Computed values

Formula  Space group  System  Method  Remark  ⁹¹Zr isotropic hyperfine coupling constant [MHz]
monoclinic ZrO2  P2_1/c  carbon–carbon complex (C_O–C_O), charge -1, spin 1/2, on the O site with 4 Zr at a mean 2.21 Å and the O site with 3 Zr at a mean 2.09 Å, about C1 symmetry, nucleus: Zr with 6 O at 2.08 to 2.29 Å and 1 C at 2.38 Å, 3.72 Å from the atom with the most spin  r2SCAN on HSE06 geometries  hardly checked against measurements for such a metal; this charge is never the stable one; much of the isotropic part may be the PAW potential's error; the isotropic part is numerically unsure by about 3 MHz; the orbital term is left out, and may be large; the isotropic part lacks core polarization; in a test radical the isotropic part was over 25% off the all-electron value  0.74
HfZrO4  Pc  F on O's site next to W on Hf's site, polar orthorhombic phase, Hf and Zr in alternate (001) planes, charge 0, spin 3/2, on the O site with 2 Hf and 1 Zr at a mean 2.11 Å, about C1 symmetry, nucleus: Zr with 7 O at 2.04 to 2.25 Å, 3.35 Å from the atom with the most spin  PBEsol on HSE06 geometries  hardly checked against measurements for such a metal; the isotropic part is numerically unsure by about 3 MHz; the isotropic part lacks core polarization  -7.27